Simulation summary

α-cristobalite SiO2(101) with 4.9 single silanols per nm², Cl atom (in C3H8ClOSi; bonded to Si) of the adsorbed product of the step O-Si(nPr)Cl2* + H2O → O-Si(nPr)Cl(OH)* + HCl (earlier: Si(nPr)Cl3 binds at O-H and loses Cl as HCl), coverage 0.61 per nm² by PBEsol ΔSCF on r²SCAN+rVV10 geometries (remark: not checked against measurements; the product may have lower forms) -> core-level Cl 2p3/2 binding-energy shift (relative to Cl bonded to Si in gaseous Si(nPr)Cl3) -0.74 eV
clean a-Al₂O₃ slab, Cl atom (bonded to Al of the surface) of reacted HfCl4 (split into Cl3Hf (on Al and O) and Cl (on Al)), coverage 0.90 per nm² by PBEsol ΔSCF on r²SCAN+rVV10 geometries (remark: not checked against measurements; one small patch, and a learned potential made the glass; other products may be lower) -> core-level Cl 2p3/2 binding-energy shift (relative to Cl bonded to Hf in gaseous HfCl4) -1.87 eV
(110) surface of molybdenum with a 2×1 superstructure of oxygen in threefold hollows at half-monolayer coverage, Cl atom (in Cl4Si2; bonded to Si; one of 4 alike) of reacted Si2Cl6 (split into Cl4Si2 (on O) and 2 × Cl (on Mo)), coverage 0.89 per nm² by PBEsol ΔSCF on r²SCAN+rVV10 geometries (remark: not checked against measurements; other products may be lower) -> core-level Cl 2p3/2 binding-energy shift (relative to Cl bonded to Si in gaseous Si2Cl6, after adding the adsorbate-free surface's work function) -1.29 eV
OH-terminated m-HfO₂(1̄11) (terminal OH: 2.3 nm⁻², bridging OH: 2.3 nm⁻²), Cl atom (bonded to Cl, and to Hf of the surface) of intact adsorbed Cl2, coverage 0.76 per nm² by PBEsol ΔSCF on r²SCAN+rVV10 geometries (remark: not checked against measurements; less sure, as electrons probably drifted into a level that the hole pulls down) -> core-level Cl 2p3/2 binding-energy shift (relative to Cl bonded to Cl in gaseous Cl2) -2.46 eV
bare Ru(0001), Cl atom (in Cl2MoO; bonded to Mo) of the adsorbed product of the step MoO2Cl2 → MoOCl2* + O*, coverage 0.99 per nm² by r²SCAN ΔSCF on r²SCAN+rVV10 geometries (remark: not checked against measurements; the product may have lower forms) -> core-level Cl 2p3/2 binding-energy shift (relative to Cl bonded to Mo in gaseous MoO2Cl2, after adding the adsorbate-free surface's work function) -3.45 eV, initial-state part of the Cl 2p3/2 shift (relative to Cl bonded to Mo in gaseous MoO2Cl2, after adding the adsorbate-free surface's work function) -0.98 eV, final-state (screening) part of the Cl 2p3/2 shift (relative to Cl bonded to Mo in gaseous MoO2Cl2, after adding the adsorbate-free surface's work function) -2.47 eV